Simulation summary

GGA-PBEsol run on Ta3W2Ru3 (space group Imm2) finished: volume = 15.6 Å³/atom